First-principles data

Formula  Symmetry  Case  Method  Result
PF5  No. 194  +6.75% shear strain between [1-100] and [0001]  r2SCAN+D3(BJ)  total energy per atom referenced to zero strain 0.743 meV atom⁻¹; τ_shear 0.255 GPa
InGaAlP3  No. 156  +2% biaxial strain in the (10-10) plane  GGA-PBEsol  total energy per atom referenced to zero strain 8.056 meV atom⁻¹; mean in-plane stress σ_∥ (positive = tensile) 2.939 GPa
SnZrGe2Si2N8  No. 6  +3% biaxial strain in the (010) plane  PET-OMAD-S (machine-learned potential)  total energy per atom referenced to zero strain 23.36 meV atom⁻¹; mean in-plane stress σ_∥ (positive = tensile) 9.460 GPa
ordered Ge0.75Si0.25  No. 115  +1% uniaxial strain along [001]  GGA-PBEsol  total energy per atom referenced to zero strain 0.644 meV atom⁻¹; uniaxial normal stress (compression negative) 1.003 GPa
BiTaTe4  No. 31  +0.8% biaxial strain in the (001) plane  PBE+D3(BJ)  total energy per atom referenced to zero strain 0.565 meV atom⁻¹; mean in-plane stress σ_∥ (positive = tensile) 0.419 GPa
InGaAl2Sb4  No. 115  +2% uniaxial strain along [110], other dimensions held  GGA-PBE  total energy per atom referenced to zero strain 2.652 meV atom⁻¹; uniaxial normal stress (compression negative) 1.364 GPa
InAl3O6  Cm  -1.5% biaxial strain in the (100) plane  PET-OMat-S (machine-learned potential)  total energy per atom referenced to zero strain 4.258 meV atom⁻¹; mean in-plane stress σ_∥ (positive = tensile) -4.181 GPa
AlBN2  No. 160  -2% biaxial strain in the (0001) plane  PET-OMat-S (machine-learned potential)  total energy per atom referenced to zero strain 12.63 meV atom⁻¹; mean in-plane stress σ_∥ (positive = tensile) -12.50 GPa
hexagonal graphite (C)  -  -0.5% biaxial strain in the (0001) plane  r2SCAN+rVV10  total energy per atom referenced to zero strain 2.075 meV atom⁻¹; mean in-plane stress σ_∥ (positive = tensile) -6.658 GPa
Pb2FeTaO6  No. 123  -1% biaxial strain in the (100) plane  MACE-MPA-0 (machine-learned potential)  total energy per atom referenced to zero strain 2.545 meV atom⁻¹; mean in-plane stress σ_∥ (positive = tensile) -3.123 GPa
In2Ga2As3Sb  No. 8  -4.5% biaxial strain in the (001) plane, other dimensions held  GGA-PBEsol  total energy per atom referenced to zero strain 49.93 meV atom⁻¹; mean in-plane stress σ_∥ (positive = tensile) -7.222 GPa
WMoS3Te  No. 156  +3% biaxial strain in the (0001) plane, other dimensions held  PBE+D3(BJ)  total energy per atom referenced to zero strain 23.96 meV atom⁻¹; mean in-plane stress σ_∥ (positive = tensile) 6.626 GPa
CoNiSi4  P4/mmm  -2% uniaxial strain along [001]  GFN1-xTB (tight binding)  total energy per atom referenced to zero strain 1.256 meV atom⁻¹; uniaxial normal stress (compression negative) -1.552 GPa
SiO2  No. 82  +1.5% biaxial strain in the (110) plane, other dimensions held  Tersoff (force field)  total energy per atom referenced to zero strain 3.168 meV atom⁻¹; mean in-plane stress σ_∥ (positive = tensile) 2.036 GPa
ilmenite-type ZnGeO3  -  -1% uniaxial strain along [1-100]  GGA-PBE  total energy per atom referenced to zero strain 0.766 meV atom⁻¹; uniaxial normal stress (compression negative) -2.226 GPa
Na2Nb3S6  No. 155  +1% uniaxial strain along [0001]  GGA-PBEsol  total energy per atom referenced to zero strain 0.333 meV atom⁻¹; uniaxial normal stress (compression negative) 0.810 GPa